GdPdZn intermetallic (P-62m), (20-21) slab / DFT (r2SCAN) / surface energy: 1.2 J/m²
Fe3CoGa intermetallic (R-3m) / DFT (r2SCAN) / shear modulus: 75 GPa / Young's modulus: 197 GPa
YMn2GeSi (I4mm) / r²SCAN+DMFT at 600 K with a fixed double counting / magnetic ions' share of the states at the poorer edge of the gap by DMFT, taken as 0 if there is no gap or a wide band sets it: 0.00 %
PdTe5 (palladium telluride) (P-3m1) / the RPA on formation and cohesion (on r²SCAN's orbitals) / formation energy by the RPA: -0.09 eV per atom / cohesive energy by the RPA: 2.53 eV per atom
Y2TeSe2 (011) (Immm) / r²SCAN+rVV10 / surface energy: 0.5 J/m²
BaZn(CO3)2 (R-3) / hybrid DFT (HSE06) / calculated band gap: 5.8 eV
orthorhombic GdMnO3 / r²SCAN+U / density: 7.41 g/cm³ / energy above competing phases: -40 meV/atom
In5P3S3 (Pmm2) / derived from G₀W₀@HSE06 / widening of HSE06's gap by G0W0: 0.31 eV
TaNi4Ir intermetallic (F-43m) / DFT (r2SCAN) / largest atomic moment: 0.41 μB / magnetisation: 0.27 T / size of the spin polarisation at Fermi level: 19 % / lead of parallel spins over the best other order: 12 meV per magnetic atom
Al2SbAs (100) (P-4m2) / r²SCAN+rVV10 / surface energy: 0.8 J/m²
BaCa2Cl6 (barium calcium chloride) (P-31m) / DFT (r2SCAN) / formation energy: -2.8 eV per atom
ZrTi2Ni intermetallic (Cmcm), (100) slab, no spin / DFT (r2SCAN) / surface energy: 2.1 J/m²